Computed values

CH₃-terminated α-cristobalite SiO₂(101) (4.9 Si-CH₃/nm²), surface C atom (bonded to 3 H, and to C of the adsorbate; 1.0 Å above the adsorbate-free surface's top heavy atom) beside reacted hexafluorobutadiene (turned into C5H3F6 (with CH3 from the slab, on Si)), adsorbate coverage of 0.61 per nm²
functional: r2SCAN on r2SCAN+rVV10 geometries
remark: other products may be lower
net Bader charge of the carbon atom in the ground state: -0.05 e
atoms-in-molecules (AIM) charge on C with the core vacancy present and its charge counted: -1.12 e

wurtzite AlN with Li on 4.17% of the cation sites and Si on 8.33% of the cation sites, stress-free, one quasi-random Al42Si4Li2N48 cell
functional: DFT-r2SCAN
remark: the same calculation in r2SCAN+rVV10 missed its lab check
ε∞,⊥: 4.19
ion-clamped dielectric constant parallel to c: 4.38